Calculations on ordered Au3In1.5Al0.5 in P2_1/m with DFT (r2SCAN) yield a plasma frequency of 5.44 eV, a rms Fermi velocity of 8.28 ×10⁵ m/s, a resistivity times mean free path of 14.6 ×10⁻¹⁶ Ω m², a lowest plasma frequency of 4.65 eV, a highest plasma frequency of 5.97 eV and a resistivity times mean free path along best axis of 12.7 ×10⁻¹⁶ Ω m².
With DFT (r2SCAN), we obtain for Nb10Ga3Sn3 in Fmm2 a plasma frequency of 2.84 eV, a rms Fermi velocity of 2.95 ×10⁵ m/s, a resistivity times mean free path of 20.0 ×10⁻¹⁶ Ω m², a lowest plasma frequency of 2.28 eV, a highest plasma frequency of 3.65 eV and a resistivity times mean free path along best axis of 15.1 ×10⁻¹⁶ Ω m².
Calculations on Ag2MgSc8 in C2/m with DFT (r2SCAN) yield a plasma frequency of 1.84 eV, a rms Fermi velocity of 1.65 ×10⁵ m/s, a resistivity times mean free path of 26.2 ×10⁻¹⁶ Ω m², a lowest plasma frequency of 1.62 eV, a highest plasma frequency of 2.05 eV and a resistivity times mean free path along best axis of 22.3 ×10⁻¹⁶ Ω m².
Calculations on Y5ScCu4 in P4/mmm with DFT (r2SCAN) yield a plasma frequency of 3.39 eV, a rms Fermi velocity of 3.96 ×10⁵ m/s, a resistivity times mean free path of 18.4 ×10⁻¹⁶ Ω m², a lowest plasma frequency of 1.20 eV, a highest plasma frequency of 4.07 eV and a resistivity times mean free path along best axis of 12.9 ×10⁻¹⁶ Ω m².